First-principles data

compound; method; remark; activation energy for diffusion (including any defect formation energy) [eV]
N solute diffusion in the bcc Mo lattice; PBEsol; the same calculation in r2SCAN missed its lab check; 0.79